TcCoCl6 (P-31m, no. 162), neutral Tc_i, 24 atoms per supercell
functional: r2SCAN+rVV10
remark: doubtful
theoretical largest Eg near the Fermi energy: 0.561 eV
theoretical energy gap between occupied and unoccupied states: 0.561 eV

AlGa4P2As3 (Imm2, no. 44), Bi_As (site 2 of 3), 1 out of 15
functional: HSE12s
theoretical largest Eg near the Fermi energy: 1.841 eV
theoretical energy gap between occupied and unoccupied states: 1.841 eV

MnNa2TeO6 (R3, no. 146), Cr_Mn, 1 out of 4
functional: r2SCAN
remark: doubtful: the run may have ended in a false, metastable or unconverged electronic or spin state
theoretical largest Eg near the Fermi energy: 1.357 eV
theoretical energy gap between occupied and unoccupied states: 0.000 eV

PtSSe (C2/m, no. 12), Te_Se (site 1 of 2), 1 out of 8
functional: revPBE0
theoretical largest Eg near the Fermi energy: 1.099 eV
theoretical energy gap between occupied and unoccupied states: 1.099 eV

Ba2ZnO3 (C2/c), As substituting for O (site 1 of 4), 1 in 12
functional: LDA+U
remark: doubtful: the moment doesn't fit the electron count, so bands are partly filled on this k-mesh
theoretical largest Eg near the Fermi energy: 1.119 eV
theoretical energy gap between occupied and unoccupied states: 0.000 eV

Mg2Mo3O8 (P63mc), Be substituting for Mg (4-fold site), 1 in 4
functional: optB86b-vdW
remark: doubtful: this method may have relaxed the cell to another structure than the given one
theoretical largest Eg near the Fermi energy: 0.841 eV
theoretical energy gap between occupied and unoccupied states: 0.841 eV

A-type Y2O3, Nb_Y, 1 out of 18
functional: HSE06
theoretical largest Eg near the Fermi energy: 3.074 eV
theoretical energy gap between occupied and unoccupied states: 2.374 eV
cell spin magnetic moment: 2 Bohr magnetons
highest spin moment of any atom: 1.491 Bohr magnetons
measured: undoped Y2O3 (Ia-3): band gap 5.6 eV (approximate value)

wurtzite BN, Se_B, 1 out of 24
functional: HSE06
theoretical largest Eg near the Fermi energy: 1.816 eV
theoretical energy gap between occupied and unoccupied states: 0.000 eV
cell spin magnetic moment: 1 Bohr magnetons
highest spin moment of any atom: 0.355 Bohr magnetons
measured: undoped BN (phase not stated): band gap 6.4 eV (300 K, indirect)

InGaAs2 (Pmm2)
functional: HSE06
theoretical largest Eg near the Fermi energy: 0.644 eV
theoretical energy gap between occupied and unoccupied states: 0.644 eV
measured: Ga0.5In0.5As (alloy, F-43m): band gap 0.72 eV (polycrystal, 300 K, direct, n = 5e16 to 2.5e18 cm-3, photoconductivity)

Ge3N4 (I4_1/amd, no. 141), Pt_Ge (6-fold site), 1 out of 12
functional: HSE06
theoretical largest Eg near the Fermi energy: 3.164 eV
theoretical energy gap between occupied and unoccupied states: 3.164 eV

KRb2OCl (Cmcm, no. 63)
functional: HSE06
theoretical largest Eg near the Fermi energy: 2.388 eV
theoretical energy gap between occupied and unoccupied states: 2.388 eV

AgMgKS2 (P2/c, no. 13), neutral O_i, 40 atoms per supercell
functional: HSE06
theoretical largest Eg near the Fermi energy: 3.259 eV
theoretical energy gap between occupied and unoccupied states: 3.259 eV

trirutile Ta2ZnO6, Ir_Zn, 1 out of 4
functional: HSE06
theoretical largest Eg near the Fermi energy: 2.071 eV
theoretical energy gap between occupied and unoccupied states: 0.000 eV
measured: undoped Ta2ZnO6 (Pbcn): band gap 4.36 eV

Hg2RbF5 (Immm, no. 71), Ga_Hg, 1 out of 10
functional: HSE06
theoretical largest Eg near the Fermi energy: 3.065 eV
theoretical energy gap between occupied and unoccupied states: 0.000 eV

Bi2Sb2STe5 (P-1, no. 2), Hf_Sb, 1 out of 6
functional: HSE06+D3(BJ)
theoretical largest Eg near the Fermi energy: 0.436 eV
theoretical energy gap between occupied and unoccupied states: 0.000 eV

Mg2HgZn3S6 (Cm)
functional: PBEsol
theoretical largest Eg near the Fermi energy: 1.651 eV
theoretical energy gap between occupied and unoccupied states: 1.651 eV